{"compound": "R3m InGaZnO₄ with 11.1% of the Zn atoms replaced by W (1.4×10²¹ cm⁻³)", "system": "Ga and Zn on separate crystal planes, periodically arranged neutral dopants, cell fixed to the undoped r2SCAN one, site point group m, spin-orbit interaction omitted", "method": "r2SCAN", "remark": "the same calculation in HSE06 missed its lab check", "Fermi energy E_F above the valence-band maximum (VBM) [eV]": 3.704, "increase in the optical gap ΔE_g,opt [eV]": 1.959, "electron conductivity effective mass [mₑ]": 0.637, "ħω_p [eV]": 2.43}
{"compound": "F-43m GaAs host with sulfur incorporated at 3.7% of the arsenic lattice positions (8.1×10²⁰ cm⁻³)", "system": "periodic dopants in charge state q = 0, undoped lattice parameters from r2SCAN, w/o SOC", "method": "HSE06 on r2SCAN geometries", "remark": "this method missed its lab check; the Fermi level is uncertain; the sampled k-points may miss some valleys", "Fermi energy E_F above the valence-band maximum (VBM) [eV]": 2.052, "increase in the optical gap ΔE_g,opt [eV]": 0.781}
{"compound": "tetragonal SnO₂ (P42/mnm) with 2.08% of the O atoms replaced by Cl (1.1×10²¹ cm⁻³)", "system": "neutral dopant superlattice, r2SCAN cell parameters of the undoped host, mm2 (C_2v) symmetry at the dopant, SOC excluded", "method": "LAK on r2SCAN geometries", "remark": "the same calculation in HSE06 missed its lab check; another form is close in energy, and other methods may prefer it", "Fermi energy E_F above the valence-band maximum (VBM) [eV]": 3.451, "increase in the optical gap ΔE_g,opt [eV]": 1.449, "electron conductivity effective mass [mₑ]": 0.409, "ħω_p [eV]": 1.97}
{"compound": "Ge-doped ZnO (P63mc, 2.78% of Zn sites substituted, 1.2×10²¹ cm⁻³)", "system": "periodic dopants in charge state q = 0, undoped lattice parameters from r2SCAN, w/o SOC", "method": "LAK on r2SCAN geometries", "remark": "the same calculation in HSE06 missed its lab check; the Fermi level is uncertain", "Fermi energy E_F above the valence-band maximum (VBM) [eV]": 2.928, "increase in the optical gap ΔE_g,opt [eV]": 1.675}
{"compound": "Te-substituted 3C-SiC (F-43m, 1.56% of the C sublattice, dopant concentration 7.6×10²⁰ cm⁻³)", "system": "periodic dopants in charge state q = 0, undoped lattice parameters from r2SCAN, w/o SOC", "method": "LAK on r2SCAN geometries", "remark": "the same calculation in HSE06 missed its lab check; the Fermi level is uncertain", "Fermi energy E_F above the valence-band maximum (VBM) [eV]": 2.353}
{"compound": "R3m InGaZnO₄ with 25% of the In atoms replaced by Hf (3.1×10²¹ cm⁻³)", "system": "Ga and Zn ordered into separate layers, periodic impurities in the neutral charge state, lattice vectors from r2SCAN before doping, SOC off", "method": "LAK on r2SCAN geometries", "remark": "the same calculation in HSE06 missed its lab check", "Fermi energy E_F above the valence-band maximum (VBM) [eV]": 3.877, "increase in the optical gap ΔE_g,opt [eV]": 1.904, "electron conductivity effective mass [mₑ]": 0.695, "ħω_p [eV]": 2.47}
{"compound": "3C-SiC (F-43m) with Bi on 1.56% of the Si sites (7.6×10²⁰ cm⁻³)", "system": "periodic array of neutral dopants, at the undoped r2SCAN lattice, no spin-orbit coupling", "method": "TASK on r2SCAN geometries", "remark": "the same calculation in HSE06 missed its lab check", "Fermi energy E_F above the valence-band maximum (VBM) [eV]": 2.428, "electron conductivity effective mass [mₑ]": 0.325, "ħω_p [eV]": 1.79}
{"compound": "R3m InGaZnO₄ with 6.25% of the O atoms replaced by H (3.1×10²¹ cm⁻³)", "system": "crystal with Ga and Zn in separate layers, periodic array of neutral dopants, site beside 1 Ga and 3 Zn, at the undoped r2SCAN lattice, no spin-orbit coupling", "method": "r2SCAN", "remark": "the same calculation in HSE06 missed its lab check; the Fermi level is uncertain", "Fermi energy E_F above the valence-band maximum (VBM) [eV]": 3.822, "increase in the optical gap ΔE_g,opt [eV]": 2.078}
{"compound": "F-43m SiGe host with bismuth incorporated at 3.7% of the germanium lattice positions (8.7×10²⁰ cm⁻³)", "system": "atomically ordered alloy, neutral dopants on a regular lattice, r2SCAN cell of the dopant-free crystal, SOC off", "method": "LAK on r2SCAN geometries", "remark": "the same calculation in HSE06 missed its lab check", "Fermi energy E_F above the valence-band maximum (VBM) [eV]": 1.293, "electron conductivity effective mass [mₑ]": 0.390, "ħω_p [eV]": 1.75}
{"compound": "R3m InGaZnO₄ with Ti substituted for 6.25% of the Zn atoms (7.7×10²⁰ cm⁻³)", "system": "Ga and Zn ordered into separate layers, periodic impurities in the neutral charge state, lattice vectors from r2SCAN before doping, SOC off", "method": "TASK on r2SCAN geometries", "remark": "the same calculation in HSE06 missed its lab check; the Fermi level is uncertain", "Fermi energy E_F above the valence-band maximum (VBM) [eV]": 3.962, "increase in the optical gap ΔE_g,opt [eV]": 1.325}
{"compound": "F-43m InP host with tellurium incorporated at 3.7% of the phosphorus lattice positions (7.3×10²⁰ cm⁻³)", "system": "ordered doping with neutral centers, lattice parameters constrained to undoped r2SCAN+rVV10 values, excluding spin-orbit coupling", "method": "HSE06 on r2SCAN geometries", "remark": "this method missed its lab check; the sampled k-points may miss some valleys", "Fermi energy E_F above the valence-band maximum (VBM) [eV]": 2.382, "increase in the optical gap ΔE_g,opt [eV]": 1.088, "electron conductivity effective mass [mₑ]": 0.271, "ħω_p [eV]": 1.92}
{"compound": "InP (F-43m) with Si on 6.25% of the In sites (1.2×10²¹ cm⁻³)", "system": "periodic array of neutral dopants, at the undoped r2SCAN+rVV10 lattice, no spin-orbit coupling", "method": "HSE06 on r2SCAN geometries", "remark": "this method missed its lab check; the sampled k-points may miss some valleys", "Fermi energy E_F above the valence-band maximum (VBM) [eV]": 2.291, "increase in the optical gap ΔE_g,opt [eV]": 1.034, "electron conductivity effective mass [mₑ]": 0.304, "ħω_p [eV]": 2.36}
{"compound": "4H-SiC (P63mc) with As on 2.78% of the C sites (1.3×10²¹ cm⁻³)", "system": "periodic array of neutral dopants, site beside 4 Si (hexagonal), at the undoped r2SCAN lattice, site symmetry 3m, no spin-orbit coupling", "method": "HSE06 on r2SCAN geometries", "remark": "this method missed its lab check; another form is close in energy, and other methods may prefer it", "Fermi energy E_F above the valence-band maximum (VBM) [eV]": 3.195, "electron conductivity effective mass [mₑ]": 0.429, "ħω_p [eV]": 2.08}
{"compound": "Zr-substituted β-Ga₂O₃ (C2/m, Zr on Ga sites, Zr/(Zr+Ga) = 4.17 at.%, 1.6×10²¹ cm⁻³)", "system": "dopants: neutral and periodic, site neighbors: 6 O, lattice: undoped r2SCAN, site symmetry: m, SOC: off", "method": "TASK on r2SCAN geometries", "remark": "the same calculation in HSE06 missed its lab check", "Fermi energy E_F above the valence-band maximum (VBM) [eV]": 5.390, "increase in the optical gap ΔE_g,opt [eV]": 1.347, "electron conductivity effective mass [mₑ]": 0.501, "ħω_p [eV]": 2.09}
{"compound": "β-Ga2O3 (C2/m) with Ge on 1.67% of the Ga sites (6.3×10²⁰ cm⁻³)", "system": "periodic array of neutral dopants, site beside 4 O, at the undoped r2SCAN lattice, site symmetry m, no spin-orbit coupling", "method": "TASK on r2SCAN geometries", "remark": "the same calculation in HSE06 missed its lab check; another form is close in energy, and other methods may prefer it", "Fermi energy E_F above the valence-band maximum (VBM) [eV]": 4.750, "increase in the optical gap ΔE_g,opt [eV]": 0.699, "electron conductivity effective mass [mₑ]": 0.408, "ħω_p [eV]": 1.46}
{"compound": "InGaZnO4 (R3m) with Nb on 6.25% of the Ga sites (7.7×10²⁰ cm⁻³)", "system": "crystal with Ga and Zn in separate layers, periodic array of neutral dopants, at the undoped r2SCAN lattice, site symmetry m, no spin-orbit coupling", "method": "LAK on r2SCAN geometries", "remark": "the same calculation in HSE06 missed its lab check; another form is close in energy, and other methods may prefer it", "Fermi energy E_F above the valence-band maximum (VBM) [eV]": 2.987, "increase in the optical gap ΔE_g,opt [eV]": 1.015, "electron conductivity effective mass [mₑ]": 0.404, "ħω_p [eV]": 1.62}